First-principles data

amorphous In-Ga-Zn oxide (In:Ga:Zn = 5:1:6), In atom (bonded to 6 O; to 5 O without the defect; 3.92 Å from the defect) at an O vacancy holding two H (charge 0; as two H on metals; the missing O was bonded to 1 In and 2 Zn; nearest metals Zn at 1.9 Å, In at 2.1 Å, Zn at 2.1 Å, Zn at 2.8 Å and Zn at 3.0 Å) by HSE06 on r²SCAN geometries (remark: such values missed their lab check, which had only other elements; a learned potential made the glass; includes a lasting rearrangement of the glass) => C_Q (e²qQ/h) of ¹¹⁵In -321 MHz
amorphous In-Ga-Zn oxide (In:Ga:Zn = 2:3:1), In atom (bonded to 4 O; to 5 O without the defect; 2.62 Å from the defect) at an O vacancy holding two H (charge +2; as one H on metal and a hydroxyl; the missing O was bonded to 1 In and 2 Ga; nearest metals Ga at 1.8 Å, In at 2.2 Å, Ga at 2.5 Å, Ga at 3.4 Å and Ga at 3.8 Å) by LAK on r²SCAN geometries (remark: such values missed their lab check, which had only other elements; a learned potential made the glass) => C_Q (e²qQ/h) of ¹¹⁵In 431 MHz
In-Zn-O in the amorphous phase (In:Zn at. ratio 1:2), In atom (neighbours O at 2.08, 2.10, 2.11 and 2.16 Å; H at 1.83 Å; nearest metal Zn at 2.85 Å; 1.83 Å from the defect) at interstitial H (charge -1; as H on metal; nearest metals In at 1.8 Å, Zn at 1.9 Å, Zn at 2.1 Å, In at 2.9 Å and In at 2.9 Å) by LAK on r²SCAN geometries (remark: such values missed their lab check, which had only other elements; a learned potential made the glass; usually not the lowest form at this charge) => C_Q (e²qQ/h) of ¹¹⁵In 235 MHz, EFG tensor asymmetry 0.31
a-In–Ga–Zn–O with cation ratio In:Ga:Zn = 1:2:1, In atom (bonded to 6 O at 2.05 to 2.30 Å), sample 7, generated by quenching, no defect introduced by HSE06 on r²SCAN geometries (remark: such values missed their lab check, which had only other elements; a learned potential made the glass) => C_Q (e²qQ/h) of ¹¹⁵In -217 MHz